| formula | case | method | remark | result |
|---|---|---|---|---|
| amorphous Si3N4 with 4.3 NH2 and 4.3 NH per nm², carrying the product of N-H* + Ru(EtCp)(NC4H4) → N-Ru(EtCp)* + pyrrole | H2 adsorbed, surface cell area 1.16 nm², p = 10 Pa | transition-state theory on HSE06-D3(BJ)//r2SCAN+rVV10 | not checked against measurements; one patch of a glass that a learned potential made; the precursor's own reaction is doubtful; the slab has a lower form | log10 θ$_{mol}$,eq (fractional, non-reactive) at 250 °C -7.4 |
| disordered RuO2 layer on Ru(0001), with 3.8 OH per nm² (a model of ruthenium's native oxide) | bis(ethylcyclopentadienyl)ruthenium adsorbed on a full inhibitor layer of acetylacetone (enol) (bound by Hacac + OH* → C5H7O2* + H2O; 2.5 per nm²), 1.57 nm² cell, gas at 10 Pa | transition-state theory on optB88-vdW//r2SCAN+rVV10 | not checked against measurements; its electronic state is in doubt; one patch of a glass that a learned potential made; with estimated vibrations | log10 θ$_{mol}$,eq (fractional, non-reactive) at 250 °C -0.2 |
| clean C54-TiSi$_2$(001) | MoCl5 adsorbed on a full inhibitor layer of ethanol (bound by EtOH → C2H5O* + H*; 5.1 per nm²), surface cell area 1.57 nm², p = 10 Pa | transition-state theory on rev-vdW-DF2//r2SCAN+rVV10 | not checked against measurements; the adsorbed precursor is ionized, so this holds only at about one per cell; the slab has a lower form; with estimated vibrations | log10 θ$_{mol}$,eq (fractional, non-reactive) at 400 °C -4.5 |
| a-TiO$_2$ (4.1 OH/nm²) bearing O-MoO$_2$Br* from O-H* + MoO$_2$Br$_2$ → O-MoO$_2$Br* + HBr | H2 adsorbed, surface cell area 1.46 nm², p = 10 Pa | transition-state theory on optB88-vdW//r2SCAN+rVV10 | not checked against measurements; one patch of a glass that a learned potential made; the precursor's own reaction is doubtful | log10 θ$_{mol}$,eq (fractional, non-reactive) at 250 °C -7.0 |
| bare ruthenium(0001) | dicobalt hexacarbonyl tert-butylacetylene adsorbed on a full inhibitor layer of (dimethylamino)trimethylsilane (bound by SiMe3(NMe2) → SiC5H14N* + ½ H2; 1.9 per nm²), less one molecule per cell,, surface cell area 1.57 nm², p = 10 Pa | transition-state theory on rev-vdW-DF2//r2SCAN+rVV10 | not checked against measurements; with estimated vibrations | log10 θ$_{mol}$,eq (fractional, non-reactive) at 250 °C 0.0 |
| unpassivated a-HfO$_2$ slab without adsorbates | MoF6 adsorbed, surface cell area 1.19 nm², p = 10 Pa | transition-state theory on optB88-vdW//r2SCAN+rVV10 | not checked against measurements; a lower, reacted state exists; includes a rearrangement of the surface; one patch of a glass that a learned potential made | log10 θ$_{mol}$,eq (fractional, non-reactive) at 250 °C 0.0 |
| AlN(0001), with NH2 on three in four of the top Al atoms and NH3 on the rest, carrying the product of N-H* + RuCp2 → N-Ru(C5H5)* + CpH | H2 adsorbed, surface cell area 1.00 nm², p = 10 Pa | transition-state theory on rev-vdW-DF2//r2SCAN+rVV10 | not checked against measurements; the polar slab has an unscreened field; the reference surface relaxed to a lower form | log10 θ$_{mol}$,eq (fractional, non-reactive) at 250 °C -7.5 |
| bare tungsten(110) | H2 adsorbed on a full inhibitor layer of N,N-dimethylaniline (bound by PhNMe2 → C8H10N* + ½ H2; 2.0 per nm²), surface cell area 1.48 nm², p = 10 Pa | transition-state theory on rev-vdW-DF2//r2SCAN+rVV10 | r2SCAN+rVV10 missed its lab check on layers' densities and losses | log10 θ$_{mol}$,eq (fractional, non-reactive) at 250 °C -7.8 |
| methylated amorphous SiO2 (a model of SiOCH), with 2.8 Si-CH3 and 1.4 OH per nm², carrying the product of O-H* + Mo(PhEt)2 → O-Mo(PhEt)(PhEt·H)* | H2 adsorbed, surface cell area 1.45 nm², p = 10 Pa | transition-state theory on r2SCAN+rVV10 | not checked against measurements; one patch of a glass that a learned potential made; the precursor's own reaction is doubtful; the slab may have a lower form | log10 θ$_{mol}$,eq (fractional, non-reactive) at 250 °C -7.8 |
| bare copper(111) | (tert-butylimido)tris(dimethylamido)tantalum adsorbed on a full inhibitor layer of butanethiol (bound by BuSH → C4H9S* + ½ H2; 6.1 per nm²), surface cell area 1.48 nm², p = 10 Pa | transition-state theory on r2SCAN+rVV10 | not checked against measurements; with estimated vibrations | log10 θ$_{mol}$,eq (fractional, non-reactive) at 250 °C -11.4 |
| Si0.5Ge0.5(100)-(2×1), with one H on each dimer atom | MoOCl4 adsorbed, 1.22 nm² cell, gas at 10 Pa | transition-state theory on r2SCAN+rVV10 | not checked against measurements; an electron probably moves on adsorption; one random arrangement of the alloy | log10 θ$_{mol}$,eq (fractional, non-reactive) at 250 °C -5.0 |
| bare cubic TaN(100), distorted | (2,4-dimethylpentadienyl)(ethylcyclopentadienyl)ruthenium adsorbed, surface cell area 1.54 nm², p = 10 Pa | transition-state theory on r2SCAN+rVV10 | not checked against measurements; crowded by its periodic images; its electronic state is in doubt; the adsorbed molecule has a nearly broken bond; the ideal slab's distortion is peculiar to this cell | log10 θ$_{mol}$,eq (fractional, non-reactive) at 250 °C 0.0 |
| TiN (100), bare | SiH3(NSi2H6) adsorbed on a full inhibitor layer of butanethiol (bound by BuSH → C4H9S* + ½ H2; 5.6 per nm²), less one molecule per cell,, surface cell area 1.78 nm², p = 10 Pa | transition-state theory on rev-vdW-DF2//r2SCAN+rVV10 | not checked against measurements; its electronic state is in doubt; the reference layer relaxed to a lower form; with estimated vibrations | log10 θ$_{mol}$,eq (fractional, non-reactive) at 250 °C -9.2 |
| bare iridium(111) | MoO2Cl2 adsorbed on a full inhibitor layer of aniline (bound by aniline → aniline*; 1.3 per nm²), surface cell area 1.59 nm², p = 10 Pa | transition-state theory on optB88-vdW//r2SCAN+rVV10 | not checked against measurements; with estimated vibrations | log10 θ$_{mol}$,eq (fractional, non-reactive) at 400 °C 0.0 |
| bare Pt(111) | bis(acetylacetonato)dioxomolybdenum adsorbed, 1.67 nm² cell, gas at 10 Pa | transition-state theory on r2SCAN+rVV10 | - | log10 θ$_{mol}$,eq (fractional, non-reactive) at 250 °C 0.0 |
| amorphous MoO3 with 4.1 OH per nm² (a model of molybdenum's native oxide), carrying the product of O-H* + Ru(dmpd)2 → O-Ru(dmpd)* + Hdmpd | H2 adsorbed, surface cell area 1.46 nm², p = 10 Pa | transition-state theory on HSE06-D3(BJ)//r2SCAN+rVV10 | not checked against measurements; one patch of a glass that a learned potential made; the precursor's own reaction is doubtful | log10 θ$_{mol}$,eq (fractional, non-reactive) at 250 °C -7.6 |